Formula; System; Method; Remark; Hall carrier concentration n_H at 295 K (from the magnitude of the mean R_H) [×10²² cm⁻³]; 295 K Hall mobility per nm of MFP [cm² V⁻¹ s⁻¹]
beta-SnLi; r2SCAN-optimized geometry; PBEsol + Boltzmann transport with a constant mean free path; the same calculation in r2SCAN missed its lab check; 1.06; 2.93